Simulation summary

a-SiO2 with an OH site density of 4.1 sites/nm², dicarbonyl(cyclopentadienyl)cobalt adsorbed on a full inhibitor layer of acetic acid (bound by AcOH + OH* → C2H3O2* + H2O; 3.4 per nm²), less one molecule per cell,, simulation cell cross-section 1.45 nm² by r2SCAN+rVV10 (remark: one patch of a glass that a learned potential made; the slab has a lower form) -> d(Co_mol···H_inh), shortest 2.76 Å, height of the precursor Co atom above the topmost heavy atom of the undisturbed layer 0.2 Å, total Bader charge of the adsorbed molecule 0.02 e